Calculated properties

GaAs (F-43m) with Zr on 3.12% of the Ga sites (6.9×10²⁰ cm⁻³), periodic array of neutral dopants, at the undoped r2SCAN lattice, no spin-orbit coupling
functional: LAK on r2SCAN geometries
remark: not checked against measurements
mean energy of the majority-spin Zr d level in the conduction band (above the valence band edge): 2.32 eV
bottom of the majority-spin Zr d level in the conduction band (above the valence band edge): 2.03 eV
top of the majority-spin Zr d level in the conduction band (above the valence band edge): 2.47 eV
filling of the majority-spin Zr d level in the conduction band: 0.0 %
share on Zr of the majority-spin Zr d level in the conduction band: 31 %